* O6 Pb1 Sr1 Ti2 in P4/mmm, -1% uniaxial strain along [001]: PBE (remark: doubtful) CBM effective mass 0.65 mₑ
* SiH in P-3m1, -2% biaxial strain in the (0001) plane: LDA CBM effective mass 0.29 mₑ
* tungstic oxide in Pbca: PBE (remark: doubtful) CBM effective mass 0.40 mₑ; vs observed: WO3 (P21/c): electron mass = 0.9 m_e (298 K, approximate value)
* ordered Ba0.5Sr0.5HfO3 in P4/mmm, +3.6% shear strain between [110] and [001]: SCAN CBM effective mass 0.48 mₑ
* β-tetrabromosilane, -1.5% uniaxial strain along [001]: LDA CBM effective mass 0.65 mₑ
* Al6 S1 Se5, freestanding sheet: PBE (remark: doubtful) CBM effective mass 0.51 mₑ
* Al1 Ga2 N3 in Cc, -1% uniaxial strain along [100]: TASK CBM effective mass 0.25 mₑ
* BaMgSe2 in R-3m: LDA (remark: doubtful) CBM effective mass 0.16 mₑ
* LaScO3 in P3m1: PBEsol CBM effective mass 1.02 mₑ
* B2 O6 Pb1 Si1 in R-3: PBEsol CBM effective mass 1.35 mₑ
* Al2 B3 N3 P2 in Cm, at 10 GPa: LAK (remark: doubtful) CBM effective mass 0.51 mₑ
* Ba2 O6 Pb1 W1 in I4/m, on the lattice of Ba2CaWO6: PBEsol CBM effective mass 0.61 mₑ
* ordered Sn0.75Si0.25O2 in Pmmm, on the lattice of Sn3GeO8: BLYP CBM effective mass 0.18 mₑ
* O6 Si2 Ti1 in C2: PBE (remark: doubtful) CBM effective mass 5.05 mₑ
* Al2 B1 La1 O6 in R32: PBEsol CBM effective mass 0.45 mₑ
* ordered Sn0.125Si0.875C in R3m, +1% biaxial strain in the (0001) plane: PBE CBM effective mass 0.45 mₑ
* ordered Hf0.25Ti0.75O2 in P2/m, -1.5% biaxial strain in the (001) plane, other dimensions held: PBEsol (remark: doubtful) CBM effective mass 0.83 mₑ
* O5 Ti1 W1 in I4mm: PBEsol (remark: doubtful) CBM effective mass 0.37 mₑ
* potassium plumbate in Cmcm: PBEsol CBM effective mass 0.45 mₑ
* Al7 As2 N2 P3 in Cm: LDA (remark: doubtful) CBM effective mass 0.30 mₑ
* Mo1 O8 Ta1 V1 in Cm, -1.5% biaxial strain in the (100) plane: PBEsol CBM effective mass 1.18 mₑ
* ordered Ge1.5Si1.5N4 in Pm: PBE CBM effective mass 0.37 mₑ
* Al2 As3 Ga1 in Imm2, at 3 GPa: GLLB-SC (remark: doubtful) CBM effective mass 0.33 mₑ
* AuGaF4 in Cmmm: PBE+D3(BJ) CBM effective mass 0.62 mₑ